PET-OMat-S (machine-learned potential) run on GaI2 [C2], (100) surface, 20.6 Å film finished: surface energy per unit area = 0.02 J/m^2